DFT results

Ca2PdAu [Cmmm]
functional: HSE06
elastic constant C33: 80.76 GPa
elastic constant C44: 24.39 GPa
Poisson's ratio (Hill average): 0.301
longitudinal speed of sound in a polycrystal: 3.461 km/s
transverse speed of sound in a polycrystal: 1.847 km/s
elastic Debye temperature: 215.2 K

Mg3TiRh4 [R-3m]
functional: PBEsol
elastic constant C33: 263.7 GPa
elastic constant C44: 68.17 GPa
Poisson's ratio (Hill average): 0.293
longitudinal speed of sound in a polycrystal: 5.663 km/s
transverse speed of sound in a polycrystal: 3.064 km/s
elastic Debye temperature: 417.9 K

ScPd4Au3 [I4/mmm]
functional: PBEsol
elastic constant C33: 219.0 GPa
elastic constant C44: 84.35 GPa
Poisson's ratio (Hill average): 0.356
longitudinal speed of sound in a polycrystal: 4.245 km/s
transverse speed of sound in a polycrystal: 2.007 km/s
elastic Debye temperature: 267.8 K

TaIr2 [I41/amd]
functional: PBEsol
elastic constant C33: 516.9 GPa
elastic constant C44: 155.4 GPa
Poisson's ratio (Hill average): 0.294
longitudinal speed of sound in a polycrystal: 5.101 km/s
transverse speed of sound in a polycrystal: 2.755 km/s
elastic Debye temperature: 371.0 K

Ta4FeCo [I422]
functional: PBEsol
elastic constant C33: 365.1 GPa
elastic constant C44: 66.63 GPa
Poisson's ratio (Hill average): 0.364
longitudinal speed of sound in a polycrystal: 4.653 km/s
transverse speed of sound in a polycrystal: 2.150 km/s
elastic Debye temperature: 291.5 K

Y5SiSe4 [I4/m]
functional: PBEsol
elastic constant C33: 209.4 GPa
elastic constant C44: 30.46 GPa
Poisson's ratio (Hill average): 0.259
longitudinal speed of sound in a polycrystal: 5.081 km/s
transverse speed of sound in a polycrystal: 2.898 km/s
elastic Debye temperature: 335.6 K

WAlN2 [P3m1]
functional: PBEsol
elastic constant C33: 536.1 GPa
elastic constant C44: 83.30 GPa
Poisson's ratio (Hill average): 0.328
longitudinal speed of sound in a polycrystal: 6.543 km/s
transverse speed of sound in a polycrystal: 3.311 km/s
elastic Debye temperature: 495.9 K

In12SeS3 [R-3m]
functional: PBEsol
elastic constant C33: 56.75 GPa
elastic constant C44: 25.77 GPa
highest zone-centre vibration of the computed cell: 186.6 cm⁻¹
energy of mixing from In3Se and In3S in the R-3m structure: 2.826 meV/atom
Poisson's ratio (Hill average): 0.329
longitudinal speed of sound in a polycrystal: 3.067 km/s

PbCd3Se4 [I-42m]
functional: PBEsol
elastic constant C33: 53.33 GPa
elastic constant C44: 4.57 GPa
Poisson's ratio (Hill average): 0.439
longitudinal speed of sound in a polycrystal: 3.061 km/s
transverse speed of sound in a polycrystal: 1.008 km/s
elastic Debye temperature: 109.1 K

ZrZnGa2 [P4/mmm]
functional: r2SCAN
elastic constant C33: 227.0 GPa
elastic constant C44: 69.68 GPa
Poisson's ratio (Hill average): 0.232
longitudinal speed of sound in a polycrystal: 5.348 km/s
transverse speed of sound in a polycrystal: 3.160 km/s
elastic Debye temperature: 409.4 K

Pt2Pd3Cu [P4/mmm]
functional: PBEsol
elastic constant C33: 258.4 GPa
elastic constant C44: 93.61 GPa
Poisson's ratio (Hill average): 0.366
longitudinal speed of sound in a polycrystal: 4.560 km/s
transverse speed of sound in a polycrystal: 2.096 km/s
elastic Debye temperature: 290.6 K

Ni2AgIn2 [P-3m1]
functional: PBEsol
elastic constant C33: 216.4 GPa
elastic constant C44: 33.49 GPa
Poisson's ratio (Hill average): 0.354
longitudinal speed of sound in a polycrystal: 4.257 km/s
transverse speed of sound in a polycrystal: 2.022 km/s
elastic Debye temperature: 265.0 K

Zr3Ti3CoS2 [P-62m]
functional: HSE06
elastic constant C33: 260.9 GPa
elastic constant C44: 112.8 GPa
highest zone-centre vibration of the computed cell: 304.7 cm⁻¹
Poisson's ratio (Hill average): 0.254
longitudinal speed of sound in a polycrystal: 6.637 km/s
transverse speed of sound in a polycrystal: 3.814 km/s

CaPd2Au4 [I4/mmm]
functional: HSE06
elastic constant C33: 189.6 GPa
elastic constant C44: 24.04 GPa
Poisson's ratio (Hill average): 0.376
longitudinal speed of sound in a polycrystal: 3.441 km/s
transverse speed of sound in a polycrystal: 1.532 km/s
elastic Debye temperature: 193.9 K

Hf6AlAs2 [P-62m]
functional: PBEsol
elastic constant C33: 191.1 GPa
elastic constant C44: 85.50 GPa
highest zone-centre vibration of the computed cell: 444.1 cm⁻¹
Poisson's ratio (Hill average): 0.273
longitudinal speed of sound in a polycrystal: 4.411 km/s
transverse speed of sound in a polycrystal: 2.465 km/s

AgZn2AlS4 [I-42m]
functional: LDA
elastic constant C33: 104.8 GPa
elastic constant C44: 36.57 GPa
Poisson's ratio (Hill average): 0.351
longitudinal speed of sound in a polycrystal: 5.330 km/s
transverse speed of sound in a polycrystal: 2.556 km/s
elastic Debye temperature: 317.0 K

HgB2C8N8 [P-3m1]
functional: rVV10
elastic constant C33: 31.69 GPa
elastic constant C44: 4.93 GPa
Poisson's ratio (Hill average): 0.356

Co2ZrSi2 [I4/mmm]
functional: r2SCAN
elastic constant C33: 355.8 GPa
elastic constant C44: 130.2 GPa
Poisson's ratio (Hill average): 0.238
longitudinal speed of sound in a polycrystal: 7.447 km/s
transverse speed of sound in a polycrystal: 4.364 km/s
elastic Debye temperature: 608.3 K

Ta3Mo3C4 [P4mm]
functional: PBEsol
elastic constant C33: 556.7 GPa
elastic constant C44: 134.4 GPa
Poisson's ratio (Hill average): 0.256
longitudinal speed of sound in a polycrystal: 6.611 km/s
transverse speed of sound in a polycrystal: 3.786 km/s
elastic Debye temperature: 547.0 K

TiPt2Cu [I4/mmm]
functional: PBEsol
elastic constant C33: 322.1 GPa
elastic constant C44: 121.8 GPa
Poisson's ratio (Hill average): 0.312

Ti2Ni2Zn3 [R-3m]
functional: PBEsol
elastic constant C33: 228.3 GPa
elastic constant C44: 26.79 GPa
Poisson's ratio (Hill average): 0.360
longitudinal speed of sound in a polycrystal: 5.151 km/s
transverse speed of sound in a polycrystal: 2.411 km/s
elastic Debye temperature: 339.0 K

CsSrTeF [P4/nmm]
functional: PBEsol
elastic constant C33: 60.67 GPa
elastic constant C44: 5.25 GPa
highest zone-centre vibration of the computed cell: 236.5 cm⁻¹
Poisson's ratio (Hill average): 0.355
longitudinal speed of sound in a polycrystal: 2.812 km/s
transverse speed of sound in a polycrystal: 1.333 km/s

Zr2Ta2Rh [I4/mmm]
functional: PBEsol
elastic constant C33: 237.9 GPa
elastic constant C44: 62.77 GPa
Poisson's ratio (Hill average): 0.349
longitudinal speed of sound in a polycrystal: 4.526 km/s
transverse speed of sound in a polycrystal: 2.181 km/s
elastic Debye temperature: 277.5 K

Hf2Ti2VN5 [R-3m]
functional: PBEsol
elastic constant C33: 478.4 GPa
elastic constant C44: 215.3 GPa
Poisson's ratio (Hill average): 0.252